ScSbSe (P4/nmm) was studied in SevenNet-0 (machine-learned potential), where its volume equals 24.9 Å3/atom. Within HSE06, tetragonal SnGeSe₄ (I-4, no. 82) is found to have a calculated Eg (direct) of 2.362 eV. Within PET-OMAD-S (machine-learned potential), RbLiCdTe2 (I-4m2) (remark: without LO-TO splitting) is found to have an ω_max(Γ) of 280 1/cm. Within PBEsol, orthorhombic CoPtMn (Imm2, no. 44) (remark: doubtful) is found to have a Poisson's ratio (Voigt–Reuss–Hill average) of 0.222, a polycrystalline longitudinal sound velocity of 5.072 km/s, an aggregate shear-wave velocity VS of 3.031 km/s and a Debye temperature derived from elastic moduli of 433.2 K. monoclinic ZrTiTe₄ (P2/m, no. 10) ([010], [100] shear strain component = +5.4%) was studied in r²SCAN+D3(BJ), where its average distance from each atom to its closest neighbor equals 2.799 angstrom, its d_min(Ti–first shell) equals 2.776 angstrom and its longest Ti–X distance (X = first-shell neighbor) equals 2.798 angstrom. Within r2SCAN, trigonal HgMg₅S₃Se₃ (P3m1, no. 156) (remark: without LO-TO splitting) is found to have an ω_max(Γ) of 387 1/cm. cubic RbLiSO₄ (F-43m, no. 216) (in the unit cell of CsLiSO₄) was studied in SCAN0, where its calculated Eg (direct) equals 7.666 eV. Within r2SCAN, rhombohedral Pb₃HgSe₂Te₂ (R3m, no. 160) is found to have a formation enthalpy of -0.44 eV per atom. Within PBEsol, BaAuAl2Ge (I4mm) is found to have a formation enthalpy of -0.60 eV per atom. monoclinic CdHgZn₃S₃Te₂ (Cm, no. 8) was studied in PET-OMat-S (machine-learned potential), where its shear modulus (VRH average) equals 21.22 GPa, its isotropic Young's modulus in the Voigt–Reuss–Hill (VRH) scheme equals 55.70 GPa, its max. Γ phonon freq. (computed cell) equals 293.3 1/cm, its excess enthalpy over a mechanical mixture of Cm Cd₂Zn₃S₃Te₂ and Cm Hg₂Zn₃S₃Te₂ equals 1.004 meV atom⁻¹, its Poisson's ratio (Voigt–Reuss–Hill average) equals 0.312 and its polycrystalline longitudinal sound velocity equals 3.762 km/s. rhombohedral Cs₄BeBi₂ (R-3m, no. 166) was studied in PET-OMat-S (machine-learned potential) (remark: without LO-TO splitting), where its ω_max(Γ) equals 622 1/cm. Within r2SCAN, Ti3VC2Si2 (P3m1) (on the lattice of Ti3VC2Ge2) (remark: doubtful) is found to have an electron-phonon coupling constant λ of 0.974.